First-principles data

## TbNiAl4Ge2 (R-3m)
r2SCAN meta-GGA results
resistivity ρ at 300 K: 15 micro-ohm cm

## potassium oxide (K3O) (#193)
r2SCAN+rVV10 results
E_f: -0.9 eV per atom